AlSbO4 (I41md), at a temperature of 600 K / DFT-r2SCAN / wavenumber below which vibrational modes carry 50% of the heat current 97 cm^-1 / wavenumber below which vibrational modes carry 90% of the heat current 259 cm^-1
GeTeSe (P1), at a temperature of 600 K / r²SCAN+rVV10 / wavenumber below which vibrational modes carry 50% of the heat current 37 cm^-1 / wavenumber below which vibrational modes carry 90% of the heat current 85 cm^-1
Eu2FeH6 (Fm-3m), at 300 K / DFT-r2SCAN / wavenumber below which vibrational modes carry 50% of the heat current 56 cm^-1 / wavenumber below which vibrational modes carry 90% of the heat current 91 cm^-1
Mg2TaN3 (C2/c), at a temperature of 300 K / DFT-r2SCAN / wavenumber below which vibrational modes carry 50% of the heat current 62 cm^-1 / wavenumber below which vibrational modes carry 90% of the heat current 175 cm^-1
MgIn2O4 (P4122), at a temperature of 600 K / DFT-r2SCAN / wavenumber below which vibrational modes carry 50% of the heat current 50 cm^-1 / wavenumber below which vibrational modes carry 90% of the heat current 97 cm^-1
NaSi (C2/c), at a temperature of 300 K / DFT-r2SCAN / wavenumber below which vibrational modes carry 50% of the heat current 39 cm^-1 / wavenumber below which vibrational modes carry 90% of the heat current 130 cm^-1
MgZnNiF6 (P-31c), at a temperature of 300 K / r²SCAN+U / wavenumber below which vibrational modes carry 50% of the heat current 71 cm^-1 / wavenumber below which vibrational modes carry 90% of the heat current 190 cm^-1
pyroxene SrMnGe2O6, at a temperature of 600 K / r²SCAN+U / wavenumber below which vibrational modes carry 50% of the heat current 56 cm^-1 / wavenumber below which vibrational modes carry 90% of the heat current 218 cm^-1